compound	system	functional	remark	segregation energy of the most favorable segregation site, with respect to an interstitial site in bulk CoSi (negative for binding) [eV]
interstitial O at the coincidence interface of B20 CoSi(001) with O-terminated α-quartz SiO2(0001)	one solute atom per 1.54 nm², matched at 8:7 surface cells, rotated by 0°, SiO2 strained by 2.9% and 1.8%	RPBE	not checked against measurements; an idealized interface, with no sites tried inside the SiO2; the partner has distorted; the host has moments that may be an artifact; the interface was relaxed in a higher electronic state	-4.24